Computed values

## TaWSe₃Te (No. 156), shear strain of +4.5% between the [0001] and [11̄00] directions
DFT (LDA) results
density of electronic states g(E) within roughly 0.2 eV on either side of the Fermi level: 0.678 states/eV per atom
strain energy: 1.541 meV atom⁻¹
shear stress component: 0.374 GPa